Computed values

monoclinic HfO2 (P21/c), Ca on Hf's site next to Nb on Hf's site | HSE06 hybrid DFT (remark: the host may rearrange around Ca_Hf–Nb_Hf(+1); the host may rearrange around Ca_Hf(0)) | association energy (positive means attraction) for Fermi level at the host's own trapped hole's level 0.14 eV